Calculated properties

* In0.25Ga0.75As-on-GaAs(001) heterointerface: r²SCAN valence band offset (In0.25Ga0.75As less GaAs) 0.11 eV, conduction band offset (In0.25Ga0.75As less GaAs) -0.23 eV